Tc₃Sc–amorphous Al₂O₃ interface / r2SCAN (remark: a learned potential made the glass) / work function of the parted electrode 3.26 eV / unrelaxed work of separation 3.19 J/m²
MoP (101̄0)/SrO (100) / r2SCAN+rVV10 with HSE06 band edges (remark: this method failed a lab check: a barrier's change between two metals on one substrate) / electron barrier 3.72 eV / hole barrier 1.05 eV
R-3m CdCl2(0001) on R-3m Bi2Te3(0001) / r2SCAN+rVV10 with HSE06 band edges / valence offset (film less substrate) -3.41 eV / conduction offset (film less substrate) 1.19 eV
Cr(110) on Sr2TiO4(001) (K2NiF4 structure) / r2SCAN+rVV10 with HSE06 band edges / electron barrier 0.132 eV
interface of GaAs with In₀.₃₁₂₅Al₀.₆₈₇₅P, strained to GaAs (110) / HSE06 with spin–orbit coupling / electron barrier from the first layer into the second 0.0504 eV / hole barrier from the first layer into the second 0.817 eV / calculated first layer's gap 1.30 eV / calculated second layer's gap 2.17 eV
CuTe (001)/Bi₂GeO₅ (110) / r2SCAN+rVV10 with HSE06 band edges (remark: this method failed a lab check: a barrier's change between two metals on one substrate) / electron barrier 2.28 eV / hole barrier 1.25 eV
Pt (110)/BiCuS₂ (100), fit 3 / r2SCAN+rVV10 (remark: this method failed a lab check: work of separation) / work of separation 2.33 J/m²
Ag (111)/YCo₅ (0001) / r2SCAN+rVV10 / work of separation 3.22 J/m² / shortest distance across 2.68 Å / contact potential 0.0263 eV
Cu (111)/MgBr₂ (0001) / r2SCAN+rVV10 (remark: this method failed a lab check: work of separation) / work of separation 0.308 J/m²
Ru–AlP (110) interface / r2SCAN with HSE06 band edges (remark: this method failed a lab check: a barrier's change between two contacts on one III–V crystal; this method failed a lab check: a barrier's change between two nitrides or other such compounds on Si or Ge) / electron barrier 0.600 eV / hole barrier 1.66 eV
ScPd₃ (111)/NaBiO₃ (0001) / r2SCAN+rVV10 / shortest distance across 1.96 Å / interface dipole 1.17 eV
Nb (110)/HfO₂ (1̄11) (baddeleyite type) interface / r2SCAN+rVV10 with HSE06 band edges / electron barrier 1.66 eV
interface of GaAs₀.₇₅Sb₀.₂₅ with In₀.₁₂₅Al₀.₁₂₅Ga₀.₇₅As, strained to GaAs (001) / HSE06 with spin–orbit coupling / electron barrier from the first layer into the second -0.0483 eV / hole barrier from the first layer into the second 0.387 eV / calculated first layer's gap 0.941 eV / calculated second layer's gap 1.28 eV
BaAu₂P₄ (111)/Sb₂S₃ (100) heterojunction / r2SCAN+rVV10 with HSE06 band edges / valence offset (film less substrate) 1.04 eV / conduction offset (film less substrate) 0.0235 eV
R-3m Al4C3(0001) on P63/mmc MoSe2(0001) / r2SCAN+rVV10 with HSE06 band edges / valence offset (film less substrate) 0.608 eV / conduction offset (film less substrate) 1.35 eV
SiC (110) (F4̄3m)/TlAlF₄ (001) / r2SCAN+rVV10 / work of separation 0.254 J/m² / shortest distance across 2.67 Å / interface dipole 0.443 eV
Ga₂AsP (100) [zincblende (110)]/CuGaSe₂ (110) heterojunction / r2SCAN+rVV10 with HSE06 band edges / valence offset (film less substrate) 0.159 eV / conduction offset (film less substrate) 0.555 eV
ScSi (001)/CaCO₃ (101̄4) / r2SCAN+rVV10 (remark: this method failed a lab check: work of separation) / work of separation 1.15 J/m²
MgAl₂Se₄/BiITe heterobilayer / r2SCAN+rVV10 with HSE06 band edges (remark: this method failed a lab check: barrier for holes) / hole barrier from the lower sheet into the upper -0.389 eV
Au (100)/Nd₂O₂Te (103), fit 3 / r2SCAN+rVV10 with HSE06 band edges (remark: this method failed a lab check: a barrier's change between two metals on one substrate; 4f levels left out) / electron barrier 1.27 eV / hole barrier 0.902 eV
Mo (110)/Si₃Ge (112) [diamond structure (110)] / r2SCAN+rVV10 (remark: this method failed a lab check: work of separation) / work of separation 3.86 J/m²
Ta3Al2C in P4132 / r2SCAN / shear modulus 134 GPa / Young's modulus 334 GPa
Pd (110)/InGaP₂ (112) [zincblende (110)], fit 4 / r2SCAN+rVV10 / shortest distance across 2.26 Å / interface dipole 0.0476 eV
Cu₂GeS₃ (010)/cubic GeTe (110), fit 2 / r2SCAN+rVV10 / work of separation 0.419 J/m² / shortest distance across 2.44 Å / interface dipole 0.242 eV